Computed values

Formula; Space group; System; Theory; Remark; Result
LaZnPO; P4/nmm; (100) surface, 8.0 Å film; PBEsol; -; specific surface energy 0.97 J/m²
monoclinic NbK₂Cl₂Br₄(001) surface; No. 12; 11.8 Å film; TM; -; average DOS within approximately ±0.2 eV of the Fermi level 1.142 states/eV per atom
cubic magnesium germanide; -; Ge(Mg) (q = 0), 24-atom cell, Ge-rich; PBEsol; -; energy of formation 0.70 eV
orthorhombic GaTa₃N; No. 63; -; PET-OMat-S (machine-learned potential); -; ΔEf -0.64 eV/atom
hexagonal Al₆Ag₃CuSc₂; No. 187; -; PBEsol; -; volume per atom 17.1 Å^3/atom
orthorhombic Zn₅Ti₂Si(100) surface; No. 55; 5.5 Å film; HSE06; -; work function Φ 3.53 eV
tetragonal AGS; -; Ti(Ag), 1 in 8; r2SCAN+D3(BJ)-ATM; doubtful: the moment doesn't fit the electron count, so bands are partly filled on this k-mesh; "total spin moment ms of the cell 2.338 μ_B; maximum local spin moment 1.565 μ_B"
ScZrTiAl; P4/nmm; neutral Zr-on-Ti antisite, 32-atom cell, from the pure elements; r2SCAN+SOC; -; energy of formation 0.00 eV
hexagonal GaZnTi; No. 187; -; PET-OMat-S (machine-learned potential); -; frequency of the lowest Γ-point optical mode (negative values denote imaginary frequencies) 77.31 1/cm
tetragonal SnIn₈(001) surface; No. 139; 10.0 Å film; rMS-RPBEl; doubtful: it includes the strain energy of another functional's geometry; specific surface energy 0.29 J/m²
tetragonal Al₈Rh; No. 139; -; SCAN+rVV10; -; average DOS within approximately ±0.2 eV of the Fermi level 0.460 states/eV per atom
triclinic BiPbAsO₅; No. 2; -; HSE06; -; ΔEf -1.30 eV/atom
Ag3PdZn2Si4; C2; -; r2SCAN; -; volume per atom 17.3 Å^3/atom
rhombohedral ordered Ga₀.₁₂₅Al₀.₈₇₅As₀.₅Sb₀.₅; No. 160; Vac(As) (q = 0) (site 1 of 4), 48-atom cell, from the pure elements; PET-OMat-S (machine-learned potential); -; energy of formation 3.79 eV
orthorhombic NiYGe₂(100) surface; No. 63; 8.1 Å film; r2SCAN+rVV10; doubtful: it includes the strain energy of another functional's geometry; specific surface energy 1.55 J/m²
A15 AuNb₃; -; Mo(Au), 1 in 8; AM05; doubtful: it includes the strain energy of another functional's geometry; substitution energy E_sub 0.02 eV